Computed values

gas-phase negative ion formation via e⁻ + (SiH3)2O → SiH2(OSiH3)⁻ + H was studied in CCSD(T)//ωB97X-D3(BJ) (remark: not checked against measurements), where its thermochemical threshold energy at 0 K equals 2.48 eV. Within B2GP-PLYP-D3(BJ)//ωB97X-D3(BJ), the gas-phase dissociative electron attachment e⁻ + LaCl3(OMe2) → LaCl2(OMe2) + Cl⁻ (remark: not checked against measurements) is found to have a thermochemical threshold energy at 0 K of 2.08 eV. Within PBE0-D3(BJ)//ωB97X-D3(BJ), the gas-phase dissociative electron attachment e⁻ + SnH2(iPr) → SnH2⁻ + iPr (remark: not checked against measurements) is found to have a thermochemical threshold energy at 0 K of 0.16 eV. the gas-phase dissociative electron attachment e⁻ + CF3CHO → CF3CO + H⁻ (parent molecule: trifluoroacetaldehyde) was studied in PBE0-D3(BJ)//ωB97X-D3(BJ) (remark: not checked against measurements), where its thermochemical threshold energy at 0 K equals 3.20 eV. Within B2GP-PLYP-D3(BJ)//ωB97X-D3(BJ), the gas-phase dissociative ionization e⁻ + TeHPh → TePh + H⁺ + 2 e⁻ (remark: not checked against measurements) is found to have a thermochemical threshold energy at 0 K of 16.14 eV. the gas-phase dissociative ionization e⁻ + i-C4H10 → iPr⁺ + CH3 + 2 e⁻ (parent molecule: isobutane) was studied in B2GP-PLYP-D3(BJ)//ωB97X-D3(BJ) (remark: this method's mean absolute error is over its lab check's limit), where its thermochemical threshold energy at 0 K equals 10.91 eV. the gas-phase EI fragmentation pathway InCl2(PH3) + e⁻ → [InCl2]⁺ + PH3 + 2e⁻ was studied in B2GP-PLYP-D3(BJ)//ωB97X-D3(BJ) (remark: not checked against measurements), where its thermochemical threshold energy at 0 K equals 8.62 eV. Within PBE0-D3(BJ)//ωB97X-D3(BJ), the gas-phase dissociative ionization e⁻ + ZnEtF → ZnF⁺ + C2H5 + 2 e⁻ (remark: not checked against measurements) is found to have a thermochemical threshold energy at 0 K of 12.38 eV.